DFT results

formula & space group & system & method & elastic-constant Debye temperature TD [K] \\
\hline
AuSnSb & P3m1 & - & r²SCAN & 158.8 \\
Ag1 Se2 Y1 & R3̄m, no. 166 & - & GGA-PBEsol & 204.2 \\
Ca1 Ge1 Pd3 & Imma, no. 74 & cell parameters taken from BaPd₃Ge & GGA-PBEsol & 227.8 \\
KPb2F5 & I4/mmm & - & r2SCAN+rVV10 & 232.6 \\